First-principles data

* gas-phase dissociation AlBr3(py) → AlBr2(py) + Br, py: pyridine: B2GP-PLYP-D3(BJ)//ωB97X-D3(BJ) (remark: not checked against measurements) ΔE_diss(0 K) 4.58 eV
* amorphous HfO2 surface at a coverage of 6.7 OH per nm², N atom (in C6H18HfN3; bonded to 2 C and Hf, and to Hf of the surface) of the adsorbed product of the step O-H* + Hf(NMe2)4 → O-Hf(NMe2)3* + HNMe2, surface coverage 0.84 nm⁻²: PBEsol ΔSCF on r2SCAN+rVV10 geometries (remark: its lab check passed, but had no case like this; one small patch, and a learned potential made the glass; the product may have lower forms) N 1s core-level binding energy (CLBE, from the surface's pre-adsorption vacuum level, aligned to one measured peak) 402.49 eV